Calculated properties

With r²SCAN+rVV10, we obtain for ReYNSeF2 (P-1) a volume of 17 Å³/atom.